1. clean β-Ga2O3(010) slab, surface Ga atom (bonded to 3 O, and to Cl of the adsorbate; 0.1 Å below the adsorbate-free surface's top heavy atom; one of 4 alike) beside reacted Si2Cl6 (split into Cl4Si2 (on O) and 2 × Cl (on Ga)), coverage 0.73 × 10¹⁴ cm⁻²: r2SCAN+rVV10 (remark: the surface is metastable, as it has a lower form; other products may be lower) shortest Ga–O bond length 1.76 angstrom, maximum Ga–O bond length 1.89 angstrom, length of the Ga-Cl bond to the adsorbed species 2.35 angstrom